DFT results

crystal, symmetry, system, method, remark, result
α-quartz SiO2, P3221, "Sn on Si's site next to interstitial Li, charge 0, spin 1/2, about C1 symmetry, nucleus: O with 2 Si at 1.61 Å, 3.24 Å from the atom with the most spin", r²SCAN on HSE06 geometries, -, quadrupolar coupling constant χ of oxygen-17 -5.29 MHz; integrated spin magnetization in the atom's Voronoi volume 0.056 electrons
the gas-phase protolysis MoOCl4 + PH3 → MoO(PH2)Cl3 + HCl, -, -, transition-state theory with Eckart tunneling on r²SCAN-D4//ωB97X-D3(BJ), the same calculation in ωB97M-V missed its lab check on rates, log10 of the high-pressure-limit rate constant (cm³ molecule⁻¹ s⁻¹) at 100 °C -21.6; log10 of the high-pressure-limit rate constant (cm³ molecule⁻¹ s⁻¹) at 200 °C -19.9; log10 of the high-pressure-limit rate constant (cm³ molecule⁻¹ s⁻¹) at 300 °C -18.8; log10 of the high-pressure-limit rate constant (cm³ molecule⁻¹ s⁻¹) at 400 °C -17.9
cubic zinc sulphide, -, "V_Zn-mediated Cu_Zn diffusion, path: the lowest for long-range travel, charge -2", r2SCAN, not checked against measurements, "lowest principal value of the elastic dipole difference, saddle point minus orientation-averaged ground state (positive = expansive) -3.5 eV; middle principal value of the elastic dipole difference between the transition state and the orientational average of the ground state, positive for expansion -3.0 eV; largest eigenvalue of ΔPij = Pij(saddle) − ⟨Pij(ground state)⟩ averaged over orientations (positive for lattice expansion) 1.8 eV"
ferroelectric orthorhombic hafnia, -, "interstitial hydrogen atom neighboring a hafnium-site vacancy (Hᵢ–V_Hf), charge -1, C1 symmetry, atom: the defect's H, with 1 O as neighbours", r2SCAN, -, H···O distance to the nearest acceptor that the O–H bond points toward 2.04 Å; O···O distance to the nearest acceptor that the O–H bond points toward 2.83 Å; donor–hydrogen–acceptor angle for O–H and the nearest acceptor it faces (O) 136 degrees
a-InZnO (In:Zn = 1:3), -, "Zn atom (bonded to 4 O at 1.89 to 2.07 Å), non-defective cell, melt-quench realization 5", r²SCAN with semicore states, "such values missed their lab check; a learned potential made the glass; the sign means little, as η is near 1", ⁶⁷Zn quadrupole coupling C_Q (eQV_zz/h) 19.1 MHz
aluminum, "Fm3̄m, no. 225", "O atom adsorption on the (111) surface, unreconstructed (332) vicinal face with 13.1 Å terraces, close-packed B ledges (triangular microfacets) decorated with one oxygen atom per 8.5 Å, each attached to 2 Al at the ledge's edge and 1 at its foot", PBEsol, converged only to about 0.04 eV, work function change relative to the clean surface -0.06 eV
monoclinic gallium(III) oxide, -, "bismuth at the gallium position (Bi_Ga), at the Ga site with 6 O neighbors (average distance 2.00 Å), spin moment 0 μB in the +2 charge state and 1 μB in the +1 charge state", HSE06, "the host also self-traps holes; such barriers missed their lab check, and real ones can be far lower", classical hole capture barrier at charge +1 from the configuration coordinate diagram 0.17 eV; Marcus barrier for valence-band hole capture by the +1 charge state 0.14 eV
Mo-for-Cu substitution at the coincidence-site-lattice interface of θ-CuAl₂(001) (Al-terminated) and α-quartz SiO₂(0001) (O-terminated), -, "1 solute per 1.08 nm², 3:5 surface unit cell match, twist angle 15°, SiO₂ strain 3.5% and -0.4%", PBEsol, "not checked against measurements; an idealized interface, with no sites tried inside the SiO2; the partner has distorted", "solute binding energy at the most stable site relative to a substitutional site in bulk CuAl₂, negative if bound -1.13 eV"
SiI₃CH₃* → CH₃* + SiI₃* on Si/Ti-terminated Ti₅Si₃(0001), -, -, rev-vdW-DF2, "this method missed its lab check; the program warned about an electronic state; it probably has a faster way to split; only an estimate, as no saddle converged; further bonds break past the saddle", forward activation barrier from the adsorbed reactant 0.46 eV; ETS − E(gas-phase reactant) -1.36 eV
4H-silicon carbide, "P6₃mc, no. 186", "fluorine at the carbon position neighboring aluminum at the silicon position (F_C–Al_Si), 4H polytype, charge +1, spin 1/2, on the hexagonal site of Si and the quasi-cubic site of C, about Cs symmetry, nucleus: Si with 4 C at 1.87 to 1.89 Å, 3.08 Å from the atom with the most spin", PBEsol on HSE06 geometries, this charge is never the stable one, integrated spin magnetization in the atom's Voronoi volume 0.010 electrons
W(110) with half a monolayer of O adsorbed at three-fold hollows in a (2×1) pattern, -, "O atom (in CH3O; bonded to C, and to 3 W of the surface) of the adsorbed product of the step MeOH → OMe* + H* (MeOH dissociates at a bond to H), adsorbate coverage of 0.88 per nm²", PBEsol ΔSCF on r²SCAN+rVV10 geometries, "its lab check passed, but had no case like this; the product may have lower forms", O 1s core-level binding energy relative to EF (calibrated against one experimental peak) 532.50 eV
reaction Al(EtCp)Cl2* → Al(EtCp)Cl* + Cl* on Al/Ir-terminated IrAl(110), -, -, optB88-vdW//rev-vdW-DF2, "the same calculation in rev-vdW-DF2 missed its lab check; an adsorbate's ring lies on the surface, and has nearly left its metal", forward activation barrier from the adsorbed reactant 0.45 eV